Computed values

crystal & symmetry & method & result \\
\hline
VCuAu$_2$ & P4/mmm & r²SCAN + SOC & magneto-crystalline anisotropy energy density K$_{MCA}$ -0.78 MJ/m³; E$_{MCA}$ -0.30 meV per magnetic atom \\
FeRh$_5$In$_4$ & P4/mmm & r²SCAN + SOC & magneto-crystalline anisotropy energy density K$_{MCA}$ 0.17 MJ/m³; E$_{MCA}$ 0.16 meV per magnetic atom \\
Ti$_2$MnCo$_9$ & R3m & r²SCAN + SOC & magneto-crystalline anisotropy energy density K$_{MCA}$ -1.06 MJ/m³; E$_{MCA}$ -0.093 meV per magnetic atom \\
LaMnOSe$_2$ & C2/m & r²SCAN + SOC & magneto-crystalline anisotropy energy density K$_{MCA}$ 0.47 MJ/m³; E$_{MCA}$ 0.29 meV per magnetic atom; μ₀H_K 2.5 T; magnetic hardness parameter √(K/(μ₀M_s²)) 1.60; upper limit of the energy product 45 kJ/m³ \\
FeNi$_5$ & Cmmm & r²SCAN + SOC & magneto-crystalline anisotropy energy density K$_{MCA}$ 0.16 MJ/m³; μ₀H_K 0.33 T \\
LaFe$_4$Al & Cmmm & r²SCAN + SOC & magneto-crystalline anisotropy energy density K$_{MCA}$ 0.23 MJ/m³; E$_{MCA}$ 0.035 meV per magnetic atom \\
WMnCo & Imma & r²SCAN + SOC & magneto-crystalline anisotropy energy density K$_{MCA}$ 5.97 MJ/m³; E$_{MCA}$ 1.4 meV per magnetic atom \\
Mn$_3$CrO$_8$ & R$\bar{3}$m & r²SCAN + SOC & magneto-crystalline anisotropy energy density K$_{MCA}$ 0.14 MJ/m³; E$_{MCA}$ 0.027 meV per magnetic atom \\